First-principles data

compound & method & remark & result \\
\hline
Bi adatom on bare GaN(10$\bar{1}$0) & rev-vdW-DF2 & the same calculation in r2SCAN+rVV10 missed its lab check on barriers & hopping diffusion barrier in the easiest direction 0.688 eV; hopping diffusion barrier in the second easiest direction 1.432 eV \\
isolated Zr adatom on Rh(100) & r²SCAN+rVV10 & this method missed its lab check on barriers; the program warned about an electronic state & hopping diffusion barrier in the easiest direction 0.774 eV \\
a single H adatom on Os(0001) & r²SCAN+rVV10 & this method missed its lab check on barriers & hopping diffusion barrier in the easiest direction 0.119 eV \\
single Co atom adsorbed on the Cu(110) surface at a biaxial tensile strain of 3% & RPBE & not checked against measurements; the adatom is metastable, as it's lower once it enters or rearranges the surface & hopping diffusion barrier in the easiest direction 0.280 eV; hopping diffusion barrier in the second easiest direction 1.235 eV; barrier for exchange with a surface atom 0.307 eV \\
a single Sb adatom on Fe(100) & r²SCAN+rVV10 & this method missed its lab check on barriers & hopping diffusion barrier in the easiest direction 1.241 eV; barrier for exchange with a surface atom 1.422 eV \\
isolated Pd adatom on Ni(100) & r²SCAN+rVV10 & this method missed its lab check on barriers & hopping diffusion barrier in the easiest direction 0.773 eV \\
isolated W adatom on Mo(211) & r²SCAN+rVV10 & this method missed its lab check on barriers; the adatom is metastable, as it's lower once it enters or rearranges the surface; the slab's magnetism may be an artefact & hopping diffusion barrier in the easiest direction 0.651 eV; hopping diffusion barrier in the second easiest direction 2.727 eV \\
lone Ni adatom on a coherently strained 2 ML Ni overlayer on Ru(0001) & PBEsol & not checked against measurements; it's partly embedded in the top layer; the added element's arrangement is assumed & hopping diffusion barrier in the easiest direction 0.293 eV; barrier for exchange with a surface atom 0.101 eV \\
isolated Ga adatom on clean β-Si$_{3}$N$_{4}$(0001) & r²SCAN+rVV10 & this method missed its lab check on barriers; the adatom is metastable, as it's lower once it enters or rearranges the surface; the surface is metastable, as it has a lower form & hopping diffusion barrier in the easiest direction 0.620 eV \\
F adatom on bare GaAs(110) & HSE06//r²SCAN+rVV10 & the same calculation in r2SCAN+rVV10 missed its lab check on barriers; the program warned about an electronic state & hopping diffusion barrier in the easiest direction 1.055 eV \\
isolated Co_ad on Ir(111) with a 1/4 ML O adlayer & RPBE & not checked against measurements; a lower site may have been missed; the adatom is metastable, as it's lower once it enters or rearranges the surface; it may sink or react before it hops; functionals disagree on its spin; the added element's arrangement is assumed & hopping diffusion barrier in the easiest direction 0.935 eV \\
single Ni adatom on bare CoSi2(111), ending in a Si-Co-Si trilayer & RPBE & the same calculation in r2SCAN+rVV10 missed its lab check on barriers & hopping diffusion barrier in the easiest direction 1.602 eV \\
Fe/TiN(111) (single adatom, 1 ML NH adsorbed at next-layer N sites) & RPBE & the same calculation in r2SCAN+rVV10 missed its lab check on barriers; an idealized termination & hopping diffusion barrier in the easiest direction 1.065 eV \\
isolated Ta adatom on Al(110) & r²SCAN+rVV10 & this method missed its lab check on barriers; the adatom is metastable, as it's lower once it enters or rearranges the surface; it may sink or react before it hops & hopping diffusion barrier in the easiest direction 2.500 eV \\
single silver adatom on gold (111) subjected to 1.5% in-plane biaxial compression & r²SCAN+rVV10 & not checked against measurements & hopping diffusion barrier in the easiest direction 0.072 eV \\
single Co atom adsorbed on a pseudomorphic W bilayer on Ta(110) & RPBE & not checked against measurements; the added element's arrangement is assumed & hopping diffusion barrier in the easiest direction 0.534 eV \\
Pt adatom on monolayer MoS$_{2}$, biaxial tensile strain ε = 1.5%, single-adatom limit & r²SCAN+rVV10 & this method missed its lab check on barriers & hopping diffusion barrier in the easiest direction 0.681 eV \\
isolated Zn adatom on clean β-Mo$_{2}$N(001) & RPBE & the same calculation in r2SCAN+rVV10 missed its lab check on barriers & hopping diffusion barrier in the easiest direction 0.450 eV; hopping diffusion barrier in the second easiest direction 0.479 eV \\
Nb adatom on bare MgO(100) & rev-vdW-DF2 & the same calculation in r2SCAN+rVV10 missed its lab check on barriers & hopping diffusion barrier in the easiest direction 0.597 eV \\
single silver adatom on tungsten (110) subjected to 3% in-plane biaxial compression & r²SCAN+rVV10 & not checked against measurements & hopping diffusion barrier in the easiest direction 0.204 eV \\
Mn/Si(100)-p(2×2) (single adatom, clean surface with buckled dimers) & HSE06//r²SCAN+rVV10 & the same calculation in r2SCAN+rVV10 missed its lab check on barriers; the adatom is metastable, as it's lower once it enters or rearranges the surface; it may sink or react before it hops; probably depends on the cell's size; assumes that the spin changes freely along the path; functionals disagree on its spin & hopping diffusion barrier in the easiest direction 0.372 eV; hopping diffusion barrier in the second easiest direction 0.388 eV \\
single S adatom on a MoTe$_{2}$ monolayer & PBEsol & the same calculation in r2SCAN+rVV10 missed its lab check on barriers & hopping diffusion barrier in the easiest direction 1.046 eV \\
isolated Ag adatom on V(110) & RPBE & the same calculation in r2SCAN+rVV10 missed its lab check on barriers; the slab's magnetism may be an artefact & hopping diffusion barrier in the easiest direction 0.160 eV \\
one Bi adatom on bare c-TaN(100) (distorted) & r²SCAN+rVV10 & this method missed its lab check on barriers; the slab's magnetism may be an artefact; a soft, vacancy-free slab, unlike the real crystal & hopping diffusion barrier in the easiest direction 0.280 eV; hopping diffusion barrier in the second easiest direction 0.466 eV \\